With HSE, we obtain for a (11-20)-oriented surface of Zn2HgS3 [P3m1, No. 156] (7.8 Å thin film) a computed direct band gap of 2.621 eV.

Calculations on a (010)-oriented surface of In2Hf [Cmmm, No. 65] (20.2 Å thin film) with r2SCAN+SOC yield a vacuum work function of 3.9 eV.

With MACE-MPA-0 (machine-learned potential), we obtain for a neutral native oxygen interstitial in GaIrO4 [I41md, No. 109] (24-atom supercell, elemental reference states) an energy of formation of 2.3 eV.

Calculations on YLuSi2 [Pm] with PET-MAD-S 1.6 (machine-learned potential) yield a bulk modulus B0 of 81 GPa.

With optPBE-vdW, we obtain for a neutral Sb-on-In antisite in InGa3N2Sb2 [R3m] (32-atom cell, from the pure elements) (remark: doubtful: it includes the strain energy of another functional's geometry) an energy of formation of 1.3 eV.

With LDA, we obtain for a (0001) surface slab of PdRh (~9 Å thick ({0001} of the parent hexagonal lattice), outermost Pd replaced by Ni) a computed bandgap of 0.0 eV.

Calculations on a (11-20)-oriented surface of GaTl2LiF6 [P-3m1, No. 164] (11.7 Å thin film) with GGA-PBEsol yield an E_vac − E_VBM of 7.2 eV.

With r2SCAN-L, we obtain for a (001)-oriented surface of NbTi2CN2 [I4/mmm, No. 139] (12.8 Å thin film) a vacuum work function of 3.0 eV.

Calculations on Mo2Nb2O11 [R-3m, No. 166] with GGA-PBEsol (remark: doubtful: it includes the strain energy of another functional's geometry) yield a formation enthalpy of -2.2 eV per atom.

Calculations on a 2D form of β-tellurium monoiodide (N = 2 layers) with LDA yield an average electron effective mass of 0.35 m_e.

Calculations on NiCo3Si2 [Pmn21, No. 31] with HSE yield a near-Fermi-level density of states (DOS, window half-width ≈ 0.4 eV) of 0.246 states/eV per atom, a spin polarization near the Fermi level of -3.43 % and a maximum spin magnetic moment on a single atom of 1.600 μB.

With r²SCAN, we obtain for NiPt4V5 [P4/mmm, No. 123] a near-Fermi-level density of states (DOS, window half-width ≈ 0.2 eV) of 0.782 states/eV per atom.